{"formula": "YNi4In3O14", "sg": "R-3m, No. 166", "xc": "r2SCAN+U", "volume [Å³/atom]": 10}
{"formula": "FeAu2CrO4", "sg": "R-3m", "xc": "r2SCAN+U", "volume [Å³/atom]": 12}
{"formula": "CaC6", "sg": "Cmmm, No. 65", "xc": "DFT-r2SCAN", "volume [Å³/atom]": 10}
{"formula": "FeCoSi2", "sg": "P21/m, No. 11", "xc": "DFT-r2SCAN", "volume [Å³/atom]": 12}
{"formula": "MgGaAlGeAs4", "sg": "I-4, No. 82", "xc": "r2SCANh", "volume [Å³/atom]": 24}
{"formula": "Li2Mg2S3", "sg": "R-3m, No. 166", "xc": "r2SCAN+rVV10", "volume [Å³/atom]": 16}
{"formula": "Li2TiS3", "sg": "C2/m, No. 12", "xc": "DFT-r2SCAN", "volume [Å³/atom]": 16}
{"formula": "2H-GaSb", "xc": "DFT-HSE06", "volume [Å³/atom]": 29}
{"formula": "Lu2Cu6ScIn3O12", "sg": "R-3, No. 148", "xc": "r2SCAN+U", "volume [Å³/atom]": 14}
{"formula": "RbSr10PbSb9", "sg": "Iba2", "xc": "r2SCAN+rVV10", "volume [Å³/atom]": 35}
{"formula": "Rb2Y2Al2OS6", "sg": "P-31m, No. 162", "xc": "DFT-r2SCAN", "volume [Å³/atom]": 24}
{"formula": "CsNdW2O8", "sg": "C2/c, No. 15", "xc": "DFT-r2SCAN", "volume [Å³/atom]": 14}
{"formula": "Rb2Li2Mg3H4F6", "sg": "I4/mmm, No. 139", "xc": "r2SCAN+rVV10", "volume [Å³/atom]": 12}
{"formula": "In2WO4", "sg": "P-3m1, No. 164", "xc": "DFT-HSE06", "volume [Å³/atom]": 20}
{"formula": "SrLu2H4O2", "sg": "P-3m1, No. 164", "xc": "DFT-r2SCAN", "volume [Å³/atom]": 13}
{"formula": "Pt2Al", "sg": "Fm-3m", "xc": "DFT-r2SCAN", "volume [Å³/atom]": 16}
{"formula": "YZr4N6", "sg": "Cmcm, No. 63", "xc": "DFT-r2SCAN", "volume [Å³/atom]": 13}
{"formula": "Sn4Sb", "sg": "P-3m1, No. 164", "xc": "DFT-r2SCAN", "volume [Å³/atom]": 35}
{"formula": "SrNiIn4", "sg": "Cmcm", "xc": "DFT-r2SCAN", "volume [Å³/atom]": 23}
{"formula": "Laves phase CsBi2", "sg": "Fd-3m, No. 227", "xc": "r2SCAN+rVV10", "volume [Å³/atom]": 38}
{"formula": "Al3BC", "sg": "Pnma, No. 62", "xc": "HSEsol", "volume [Å³/atom]": 12}
{"formula": "TaNiGa", "sg": "Pnma, No. 62", "xc": "DFT-r2SCAN", "volume [Å³/atom]": 14}
{"formula": "La2MgGeO6", "sg": "R-3", "xc": "DFT-r2SCAN", "volume [Å³/atom]": 12}
{"formula": "KTlSn2O6", "sg": "Fm-3m, No. 225", "xc": "r2SCAN+rVV10", "volume [Å³/atom]": 13}
{"formula": "Ti3Po2O10", "sg": "P1, No. 1", "xc": "DFT-r2SCAN", "volume [Å³/atom]": 12}
{"formula": "La3MgH4", "sg": "P4/mmm, No. 123", "xc": "DFT-r2SCAN", "volume [Å³/atom]": 20}
{"formula": "CaGa6As6", "sg": "R-3m, No. 166", "xc": "DFT-r2SCAN", "volume [Å³/atom]": 23}
{"formula": "BeSnSiO5", "sg": "P21/m, No. 11", "xc": "DFT-r2SCAN", "volume [Å³/atom]": 12}
{"formula": "TiWO5", "sg": "P-1, No. 2", "xc": "r2SCAN+U", "volume [Å³/atom]": 11}
{"formula": "CdMnIn4O8", "sg": "F-43m, No. 216", "xc": "r2SCAN+U", "volume [Å³/atom]": 14}
{"formula": "GdCuO2", "sg": "P63/mmc, No. 194", "xc": "DFT-r2SCAN", "volume [Å³/atom]": 16}
{"formula": "Ti2Nb2O9", "sg": "Cmcm, No. 63", "xc": "DFT-r2SCAN", "volume [Å³/atom]": 13}